DFT results

DFT-r2SCAN run on Cu2 Nb1 (space group P6/mmm, No. 191) finished: Θ_D (elastic) = 437.1 K
DFT-HSE06 run on Au1 Pd2 Ta1 (space group I4/mmm, No. 139), at the lattice parameters of TaPd2Cu finished: Θ_D (elastic) = 347.5 K
DFT-PBEsol run on Si1 Ti5 (space group Cmmm, No. 65) (remark: doubtful: it relaxed to a cell whose proportions differ from the given one's by over 8%) finished: Θ_D (elastic) = 405.5 K
DFT-PBEsol run on ordered Ge0.5Si0.5O2 (space group Cmmm, No. 65), at the lattice parameters of SnSiO4 finished: Θ_D (elastic) = 731.4 K
DFT-HSE06 run on C2 Cr2 Mo1 W1 (space group Pm, No. 6) finished: Θ_D (elastic) = 600.9 K
DFT-PBEsol run on ScRhSn (space group Pnma) finished: Θ_D (elastic) = 274.3 K
DFT-r2SCAN run on Al2Se3S2 (space group Cm), on the lattice of Ga2Se3S2 finished: Θ_D (elastic) = 294.7 K
HSEsol run on In4 Ni1 (space group Im-3m, No. 229) (remark: doubtful) finished: Θ_D (elastic) = 201.8 K
DFT-r2SCAN run on Al1 V2 (space group I4/mmm, No. 139) finished: Θ_D (elastic) = 601.4 K
DFT-PBEsol run on Cl3 Cs1 I1 In2 Tl1 (space group Pm, No. 6) finished: Θ_D (elastic) = 88.04 K
DFT-PBEsol run on Nb3 Pt2 Ti3 (space group Pmm2, No. 25) finished: Θ_D (elastic) = 401.9 K
DFT-PBEsol run on C1 Cr2 In1 (space group R3m, No. 160) finished: Θ_D (elastic) = 527.0 K